We ran HSE06 on IrLaSbO₆ (space group P312) and found that its maximum absolute local magnetic moment on Ir (atomic-sphere integration) is 0.50 μB and its maximum absolute local magnetic moment on O (atomic-sphere integration) is 0.11 μB. We ran HSE06 on C₁₆H₁₂Br₂CuN₈ (space group P1̄) and found that its maximum absolute local magnetic moment on Cu (atomic-sphere integration) is 0.63 μB. We ran HSE06 on V₂CuRa₂F₁₂ (space group P1) and found that its maximum absolute local magnetic moment on V (atomic-sphere integration) is 1.51 μB and its maximum absolute local magnetic moment on Cu (atomic-sphere integration) is 0.81 μB. We ran HSE06 on Sc₂MgBr₆ (space group C2/m) and found that its maximum absolute local magnetic moment on Sc (atomic-sphere integration) is 0.57 μB. When UIn₂NaBr₆ (space group R3) is calculated with HSE06, the maximum absolute local magnetic moment on U (atomic-sphere integration) is 2.78 μB. We ran HSE06 on SrPa4O10 (space group I4/mmm) and found that its maximum absolute local magnetic moment on Pa (atomic-sphere integration) is 0.66 μB. We ran HSE06 on NaPb2MnBr8 (space group P2/m) and found that its maximum absolute local magnetic moment on Mn (atomic-sphere integration) is 4.38 μB. When Na6CoCl8 (space group R-3m) is calculated with HSE06, the maximum absolute local magnetic moment on Co (atomic-sphere integration) is 2.71 μB. We ran HSE06 on Na2ZnF5 (space group Immm) and found that its maximum absolute local magnetic moment on Zn (atomic-sphere integration) is 0.31 μB and its maximum absolute local magnetic moment on F (atomic-sphere integration) is 0.18 μB. When Ni₂SrTl₃F₉ (space group P3̄m1) is calculated with HSE06, the maximum absolute local magnetic moment on Ni (atomic-sphere integration) is 1.75 μB. We ran HSE06 on CrMg₃N₃ (space group Cmcm) and found that its maximum absolute local magnetic moment on Cr (atomic-sphere integration) is 0.81 μB. We ran HSE06 on AcCu₂NaF₈ (space group I422) and found that its maximum absolute local magnetic moment on Cu (atomic-sphere integration) is 0.81 μB.